DFT results

Calculations on CrB-type TaB (001)/α-SeO2 (100) with r²SCAN+rVV10 with HSE06 band edges (remark: this method failed a lab check: a barrier's change between two metals on one substrate) yield a ΦBn of 2.18 eV and a ΦBp of 2.84 eV.